Calculated properties

Sc2Te3, sheet by vdW-DF-cx -> electron affinity 4.85 eV
PtSeTe [Cm] by GGA-PBEsol -> shortest distance between two atoms 2.540 Å